## Rh5TaTi6 [P4/mmm, #123], (1 1 0)-oriented surface
DFT (r2SCAN) results
surface energy γ: 1.9 J/m2

## SnCrCuS4 [P4_122, #91], (1 0 1)-oriented surface
DFT (r2SCAN) results
remark: may be polar
surface energy γ: 0.7 J/m2

## Zn3Hf2 [Cmcm, #63], (0 1 0)-oriented surface
DFT (r2SCAN) results
surface energy γ: 1.8 J/m2

## GaInCu2O4 [P-3m1, #164], (10-10)-oriented surface
DFT (r2SCAN) results
surface energy γ: 0.7 J/m2

## Ti8C2N3 [C2/m, #12], (2 0 -1)-oriented surface
DFT (r2SCAN) results
surface energy γ: 2.0 J/m2

## Rb2GeS3 [C2/m, #12], (1 1 -1)-oriented surface
DFT (r2SCAN) results
surface energy γ: 0.2 J/m2

## Rb2HgAsI6 [Fm-3m], (221) surface
r2SCAN+rVV10 results
surface energy γ: 0.2 J/m2

## In3Pt2Sc3 [P-62m, #189], (11-21)-oriented surface
DFT (r2SCAN) results
surface energy γ: 1.2 J/m2